Calculated properties

Within DFT-HSE06, oxygen vacancy (V_O) close to the interface between amorphous HfO2 and amorphous In2O3 (0.0 Å into the amorphous HfO2 from interface 1, total charge +2, reaction: H in the O vacancy + H on a nearby anion → the vacancy + H2) (remark: one path at one site in one model; the start differs between HSE06 and r2SCAN; not checked against measurements) is found to have a forward barrier height of 1.15 eV and a reaction energy (negative = exothermic) of 0.97 eV. Within RPBE, normal Ga-O bond near the interface of a-HfO2 on a-InGa3Zn2O8 (2.2 Å into the amorphous InGa3Zn2O8 from interface 1, total charge 0, reaction: Ga-O + H2 → Ga-H + H-O) (remark: one path at one site in one model; the bonds that change differ from those named; not checked against measurements) is found to have a forward barrier height of 1.41 eV, an activation energy for the reverse reaction, Ea,r of 1.33 eV and a reaction energy (negative = exothermic) of 0.08 eV. the dangling bond of a carbon antisite (top-layer silicon site, bonded to three carbon atoms) near the polar-face 4H-SiC–SiO2 interface of model 4 (0.9 Å into the 4H-SiC from interface 1, the Si face, (0001), of 4H-SiC against SiO2, total charge -1, reaction: C-H + H in a bond of the channel → bare C + H2) was studied in DFT-HSE06 (remark: one path at one site in one model; the bonds that change differ from those named; this method missed its lab check), where its forward barrier height equals 1.78 eV, its activation energy for the reverse reaction, Ea,r equals 0.45 eV and its reaction energy (negative = exothermic) equals 1.33 eV. oxygen vacancy (V_O) close to the interface between amorphous HfO2 and amorphous In3GaZn2O8 (2.9 Å into the amorphous In3GaZn2O8 from interface 1, total charge +2, reaction: H in the O vacancy + H on a nearby anion → the vacancy + H2) was studied in HISS (remark: one path at one site in one model; not checked against measurements), where its forward barrier height equals 0.91 eV, its activation energy for the reverse reaction, Ea,r equals 0.58 eV and its reaction energy (negative = exothermic) equals 0.33 eV. Within HISS, a regular O atom near the interface of amorphous Al2O3 on bixbyite In2O3(001) (0.1 Å into the amorphous Al2O3 from interface 1, total charge +1, reaction: O-H → H on another O, sought towards the channel's middle) (remark: one path at one site in one model; not checked against measurements) is found to have a forward barrier height of 0.05 eV, an activation energy for the reverse reaction, Ea,r of 0.74 eV and a reaction energy (negative = exothermic) of -0.68 eV. Within HISS, a near-interface As dangling bond back-bonded to one Al, one Ga and one In in Al2O3/As-terminated In0.5Ga0.5As(001) (1.1 Å into the In0.5Ga0.5As from interface 1, the upper As-terminated (001) face of In0.5Ga0.5As against Al2O3, total charge -1, reaction: As-H + H in a bond of the channel → bare As + H2) (remark: one path at one site in one model; the bonds that change differ from those named; the H2 is bound to the site; not checked against measurements) is found to have a forward barrier height of 1.20 eV. an N vacancy near the interface of Si3N4 on polar Al0.25Ga0.75N surfaces (1.4 Å into the Al0.25Ga0.75N from interface 1, the metal face, (0001), of Al0.25Ga0.75N against Si3N4, total charge +1, reaction: the N vacancy + H2 → 2 H on its cations) was studied in DFT-r2SCAN (remark: one path at one site in one model; the start was held apart, and is no minimum; a doubtful saddle; no saddle lies above both ends; not checked against measurements), where its forward barrier height equals 0.00 eV. a Ge dangling bond (backed by two Si and one Ge) near the interface of SiO2 on relaxed Si0.5Ge0.5(001) (0.9 Å into the Si0.5Ge0.5 from interface 1, total charge 0, reaction: Ge• + H2 → Ge-H + H) was studied in DFT-r2SCAN (remark: one path at one site in one model; the released atom ends up bonded, not free; the same calculation in HSE06 missed its lab check), where its forward barrier height equals 1.37 eV, its activation energy for the reverse reaction, Ea,r equals 1.20 eV and its reaction energy (negative = exothermic) equals 0.17 eV. a near-interface Ge dangling bond with two Si and one Ge back-bonds at SiO2 on strain-relaxed Si0.25Ge0.75(001) (1.4 Å into the Si0.25Ge0.75 from interface 1, total charge 0, reaction: Ge• + H2 → Ge-H + H) was studied in r2SCAN+rVV10 (remark: one path at one site in one model; the released atom ends up bonded, not free; the same calculation in HSE06 missed its lab check), where its forward barrier height equals 1.34 eV, its activation energy for the reverse reaction, Ea,r equals 1.11 eV and its reaction energy (negative = exothermic) equals 0.23 eV. a regular Si-O bond near the interface of SiO2 on Si(001) (0.7 Å into the amorphous SiO2 from interface 1, total charge 0, reaction: among the atoms of Si-O + H2, a step that breaks H-H and forms Si-H and O-H) was studied in r2SCAN+rVV10 (remark: one path at one site in one model; a more direct path may be much lower; not checked against measurements), where its forward barrier height equals 2.28 eV and its activation energy for the reverse reaction, Ea,r equals 0.58 eV. Within HISS, normal O site near the interface of an amorphous Al2O3 film on amorphous InGaZn4O7 (0.1 Å into the amorphous Al2O3 from interface 1, total charge +1, reaction: O-H → H on another O, sought towards the channel's middle) (remark: one path at one site in one model; not checked against measurements) is found to have a forward barrier height of 0.40 eV, an activation energy for the reverse reaction, Ea,r of 0.40 eV and a reaction energy (negative = exothermic) of 0.00 eV. Within HISS, oxygen vacancy (V_O) in the vicinity of the Al2O3/GaN(0001) interface (2.7 Å into the amorphous Al2O3 from interface 1, the Ga face, (0001), of GaN against Al2O3, total charge 0, reaction: the O vacancy + H2 → 2 H on its cations) (remark: one path at one site in one model; the reactants have a lower arrangement; not checked against measurements) is found to have a forward barrier height of 0.30 eV and a reaction energy (negative = exothermic) of -1.52 eV. oxygen vacancy (V_O) close to the interface between amorphous HfO2 and amorphous InGaZn4O7 (2.0 Å into the amorphous InGaZn4O7 from interface 2, total charge +2, reaction: H in the O vacancy + H on a nearby anion → the vacancy + H2) was studied in DFT-r2SCAN (remark: one path at one site in one model; the H2 is bound to the site; not checked against measurements), where its forward barrier height equals 1.69 eV, its activation energy for the reverse reaction, Ea,r equals 0.72 eV and its reaction energy (negative = exothermic) equals 0.97 eV. Within HISS, oxygen vacancy (V_O) close to the interface between amorphous Al2O3 and amorphous InGaZnO4 (1.6 Å into the amorphous InGaZnO4 from interface 2, total charge +1, reaction: H in the O vacancy → the vacancy + H on a nearby anion) (remark: one path at one site in one model; not checked against measurements) is found to have a forward barrier height of 1.80 eV. a regular Si-O bond near the interface of SiO2 on the polar faces of GaN (1.3 Å into the amorphous SiO2 from interface 1, the Ga face, (0001), of GaN against SiO2, total charge 0, reaction: Si-O + H2O → Si-OH + H-O) was studied in r2SCAN+rVV10 (remark: one path at one site in one model; an end point may not be fully relaxed; more than one step, with one saddle converged; not checked against measurements), where its forward barrier height equals 2.27 eV. Within r2SCAN+rVV10, an unsaturated Si bond (backing atoms Ge, Ge, O) in the vicinity of the boundary between HfO2/SiO2 and Si0.75Ge0.25(001) constrained to the Si in-plane lattice parameter (0.4 Å into the Si0.75Ge0.25 from interface 4, the lower (001) face of Si0.75Ge0.25 against SiO2, total charge 0, reaction: Si-H + H′2 → Si-H′ + HH′) (remark: one path at one site in one model; the reactants have a lower arrangement; the same calculation in HSE06 missed its lab check) is found to have a forward barrier height of 1.66 eV and a reaction energy (negative = exothermic) of -0.69 eV.